Computed values

| Formula | Space group | System | Method | Remark | Result | measured |
|---|---|---|---|---|---|---|
| SrGa2N2 | R-3m, #166 | - | r²SCAN | - | bulk modulus 122 GPa | - |
| Cu2BeGeS4 | I-42m, #121 | - | HSE06 | - | static permittivity 8.4 | - |
| Y3CuSiS7 | P6_3, #173 | - | HSE06+D3 | - | net moment 0.00 μB/atom | - |
| LiInGe2Se6 | Cc, #9 | - | HSEsol | without LO-TO splitting | top optical phonon 332 cm-1 | - |
| (10-1) SrMg3SnN4 surface | Cm, #8 | - | r²SCAN | may be polar | surface energy 1.53 J/m2 | - |
| (210) Ti3Pt surface | Pm-3n, #223 | - | r²SCAN | - | work function 3.94 eV | - |
| Ti2ZnAl | P4/mmm, #123 | - | r²SCAN | - | theoretical band gap 0.00 eV | - |
| tristrontium silicate | I4/mcm, #140 | - | r2SCAN0 | - | electronic permittivity 3.05; lowest optical vibration at Γ 64 cm⁻¹; highest vibration at Γ, with the longitudinal shift 1039 cm⁻¹ | - |
| Sn2Nb2O7 | C2/m | - | r²SCAN | - | mean screening shift of O 1s 1.01 eV | - |
| zinc-blende GaAs | F-43m | - | phonons at Γ and the response to a field (r2SCAN) | - | static permittivity, as AMSET was given it 13.6; polar phonon's effective energy 36 meV | - |
| (101) PtS-type platinum(II) oxide surface | - | - | r²SCAN | - | work function 5.56 eV | - |
| chalcopyrite copper gallium telluride | I-42d, #122 | temperature: 300 | HSE06 | - | lattice thermal conductivity in its best direction at 300 K by the Boltzmann equation in HSE06 10.23 W/(m K); mean lattice thermal conductivity with one isotope of each element at 300 K by the Boltzmann equation in HSE06 10.06 W/(m K); share of the heat-carrying phonons' scattering that is by four-phonon collisions at 300 K by the Boltzmann equation in HSE06 15.3 %; free path beyond which half of the heat is carried at 300 K by the Boltzmann equation in HSE06 160.8 nm; lattice thermal conductivity along a at 300 K by the Boltzmann equation in HSE06 9.71 W/(m K); lattice thermal conductivity along b at 300 K by the Boltzmann equation in HSE06 9.71 W/(m K) | thermal conductivity = 0.064 W/(cm K) (chalcopyrite) |
| Ni2Mn3O8 | C2/m | - | HSE06 | - | theoretical band gap 3.00 eV | - |
| AgCoF6 | P-1 | - | Boltzmann equation in r2SCAN+U | - | share of the lattice thermal conductivity that is tunnelling between modes at 300 K by the Boltzmann equation in r2SCAN+U 7.76 %; mean width of the phonons, as a share of their frequency, in r2SCAN+U at 300 K 3.6 % | - |
| Cs4HfO4 | P2_1/c, #14 | - | r²SCAN | - | net moment 0.00 μB/atom | - |
| Fe3NiH | Pm-3m | - | Meep, on r2SCAN | - | wire-grid extinction ratio at 193 nm 10.9 dB; wire-grid transmittance at 193 nm 23 % | - |